Crystal & Case & Functional & Remark & Stable charge with the Fermi level at the VBM of Al0.25Ga0.75N [e] & Stable charge with the Fermi level at the CBM of Al0.25Ga0.75N [e] \\
\hline
interstitial hydrogen close to the interface between Al$_2$O$_3$ and Al$_{0.25}$Ga$_{0.75}$N(0001) & 5.0 Å into the Al0.25Ga0.75N from interface 2, the N face, (000-1), of Al0.25Ga0.75N against Al2O3, bonded to 1 Ga + 1 N at charge +1, bonded to 1 Al + 2 Ga at charge -1 & HISS & one site in one model; shallow levels aren't counted & 1 & -1 \\
Si DB backed by three N atoms near the interface of Si$_3$N$_4$ with the polar faces of Al$_{0.25}$Ga$_{0.75}$N & 1.0 Å into the amorphous Si3N4 from interface 2, the N face, (000-1), of Al0.25Ga0.75N against Si3N4 & TASK & one site in one model; shallow levels aren't counted & 1 & -1 \\